First-principles data

According to r²SCAN+rVV10, LiTl₂ZnCl₅ (lithium thallium zinc chloride) (space group Cmc2₁) has a Zn NQCC (absolute value) of 6.86 MHz and a highest ν_NQR(Zn) of 2.00 MHz.